[GGA-PBE] MgLa2Ni2 in P4/mbm, no. 127: magnetic moment = 0.00 μ_B/atom
[GGA-PBEsol] Co6Pd in C2/m, no. 12, -1.2% biaxial strain in the (001) plane: magnetic moment = 1.46 μ_B/atom
[GGA-PBEsol] Mo3Co in P4/mmm, no. 123: magnetic moment = 0.44 μ_B/atom
[GGA-PBEsol] Fe3CoPt8 in P2/m, no. 10 (remark: not the ground state): magnetic moment = 1.15 μ_B/atom